{"compound": "CoSi", "space_group": "P213", "system": "lattice fixed to that of RhSi", "method": "r2SCAN", "avg. NN distance rNN [angstrom]": 2.299, "average of the 7 shortest interatomic distances from the Co site [angstrom]": 2.524}
{"compound": "dwornikite (H2NiO5S)", "system": "+1% uniaxial deformation along [001]", "method": "LDA", "maximum site-projected spin moment [μ_B]": 1.599}